Computed values

gaseous Sn(SiH3)⁻ (triplet, anion of: (silyl)tin) was studied in ωB97M-V//ωB97X-D3(BJ) (remark: the singlet is spin-contaminated, so the true gap is probably about twice this), where its triplet-to-singlet electronic energy change equals 0.18 eV. gaseous MoMeCl4⁻ (triplet, anion of: tetrachloro(methyl)molybdenum) was studied in ωB97M-V//ωB97X-D3(BJ) (remark: the singlet is spin-contaminated, so the true gap is probably about twice this), where its triplet-to-singlet electronic energy change equals 0.36 eV. gaseous ZrCl⁻ (triplet, anion of: zirconium monochloride) was studied in PBE0-D3(BJ)//ωB97X-D3(BJ) (remark: the singlet is spin-contaminated, so the true gap is probably about twice this), where its triplet-to-singlet electronic energy change equals 0.28 eV. Within B2GP-PLYP-D3(BJ)//ωB97X-D3(BJ), gaseous TiEtCl2⁻ (triplet, rearranged, anion of: dichloro(ethyl)titanium) (remark: the singlet is spin-contaminated, so the true gap is probably about twice this) is found to have a triplet-to-singlet electronic energy change of 0.28 eV. gaseous NiCl2(NCMe) (name: (acetonitrile)dichloronickel) was studied in B2GP-PLYP-D3(BJ)//ωB97X-D3(BJ) (remark: the singlet is spin-contaminated, so the true gap is probably about twice this), where its triplet-to-singlet electronic energy change equals 0.63 eV. Within PBE0-D3(BJ)//ωB97X-D3(BJ), gaseous Te(CF3)⁺ (triplet, cation of: (trifluoromethyl)tellurium) (remark: the singlet is spin-contaminated, so the true gap is probably about twice this) is found to have a triplet-to-singlet electronic energy change of 0.38 eV. Within r2SCAN-D4//ωB97X-D3(BJ), gaseous Rh(CO)⁺ (triplet, cation of: carbonylrhodium) (remark: the singlet is spin-contaminated, so the true gap is probably about twice this) is found to have a triplet-to-singlet electronic energy change of 0.33 eV. gaseous TaHCl⁻ (triplet, anion of: chlorohydridotantalum) was studied in PBE0-D3(BJ)//ωB97X-D3(BJ) (remark: the singlet is spin-contaminated, so the true gap is probably about twice this; a ground state's spin is unsure), where its triplet-to-singlet electronic energy change equals 0.23 eV. Within r2SCAN-D4//ωB97X-D3(BJ), gaseous V(NH2)4⁻ (triplet, anion of: tetraamidovanadium) (remark: the singlet is spin-contaminated, so the true gap is probably about twice this) is found to have a triplet-to-singlet electronic energy change of 0.55 eV. Within ωB97M-V//ωB97X-D3(BJ), gaseous TaMe4⁻ (triplet, anion of: tetramethyltantalum) (remark: the singlet is spin-contaminated, so the true gap is probably about twice this) is found to have a triplet-to-singlet electronic energy change of 0.22 eV. Within PBE0-D3(BJ)//ωB97X-D3(BJ), gaseous Ti(OMe)⁻ (triplet, anion of: methoxotitanium) (remark: the singlet is spin-contaminated, so the true gap is probably about twice this) is found to have a triplet-to-singlet electronic energy change of 0.38 eV. Within r2SCAN-D4//ωB97X-D3(BJ), gaseous TaCl(NMe2)⁻ (triplet, anion of: chloro(dimethylamido)tantalum) (remark: the singlet is spin-contaminated, so the true gap is probably about twice this; a ground state's spin is unsure) is found to have a triplet-to-singlet electronic energy change of -0.06 eV.